Simulation summary

1. ScRhCoIn (#216), Ag_In, substitution level 1/8: r2SCAN+SOC D(E) averaged from about 0.4 eV below to about 0.4 eV above EF 0.416 states/eV per atom
2. TiCo₈ (#12): DFT (r2SCAN) (remark: doubtful) lattice parameter a 8.347 angstrom, length of lattice vector b 7.559 angstrom, unit-cell parameter c 3.548 angstrom, ρ_calc 8.509 g/cm3, average nearest-neighbor distance 2.435 angstrom, mean Ti–neighbor distance (12 nearest neighbors) 2.564 angstrom